Computed values

1. pirquitasite (SnZnAg₂S₄) (space group I-4, #82): r2SCAN+rVV10 heat of formation -0.48 eV/atom